Computed values

HSE06 predicts that Ta on the Sn site paired with F on the O site (Ta_Sn–F_O) in tetragonal rutile SnO₂ (remark: shallow levels aren't counted) has an only stable charge state of 2 e.